Q: What does r2SCAN+rVV10 give for the etch step HCl(g) → Cl (on 1 Hf) + H (on 1 O) (HCl splitting its H-Cl bond, starting over Hf and O) on fluorinated monoclinic HfO2(001), with 7.6 bridging F per nm² (periodic surface cell, 1.06 nm² in area) (remark: not checked against measurements; the surface is metastable, as it has a lower form)?
A: The reaction energy (from the separated reactants to the product) is -1.43 eV.

Q: What does transition-state theory on r2SCAN+rVV10 give for the reaction MoO2Cl2 → MoO2Cl2* (between the inhibitors) at a full inhibitor layer of pyridine (bound by pyridine → C5H4N* + H*; 3.8 per nm²) on bare C54-TiSi2(001) (1.57 nm² cell, gas at 10 Pa) (remark: not checked against measurements; a lower path may exist; from a constrained structure, not a true saddle; the adsorbed precursor is ionized, so this holds only at about one per cell; the product can fall back, so it assumes a further step that takes 1 s; the slab has a lower form; the top may be a constrained point on the way into the layer; with estimated vibrations)?
A: The log10 of the net rate per site in s⁻¹, ignoring competing reactions (250 °C) is 4.2, the log10 of the net rate per site in s⁻¹, ignoring competing reactions (400 °C) is 1.6 and the log10 of the net rate per site in s⁻¹, ignoring competing reactions (550 °C) is -1.2.

Q: What does DFT (r2SCAN) give for an In atom (with a share of the trapped electrons; neighbours O at 2.14, 2.20, 2.23 and 2.23 Å; nearest metal Zn at 2.58 Å; 1.97 Å from the defect) at an O vacancy holding one H (charge -1; as H on metal; the missing O was bonded to 1 In, 1 Ga and 1 Zn; nearest metals Zn at 1.6 Å, In at 2.0 Å, Ga at 2.5 Å, Zn at 3.1 Å and Zn at 3.5 Å) in a-InGaZnO4 cooled at a rate of 270 × 10¹² K/s (remark: a learned potential made the glass; it may ionize in a larger cell; metals trap two of the electrons, and in HSE06 such forms are almost never as stable as charge +1; includes a lasting rearrangement of the glass)?
A: The gain of s electrons in the atom's sphere (relative to the same atom without the defect) is 0.10.

Q: What does r2SCAN-D4//ωB97X-D3(BJ) give for the gas-phase dissociative ionization e⁻ + Ta(NMe2) → Ta⁺ + NMe2 + 2 e⁻ (remark: not checked against measurements; an atom's spin-orbit lowering may be too small)?
A: The thermochemical threshold energy at 0 K is 10.95 eV.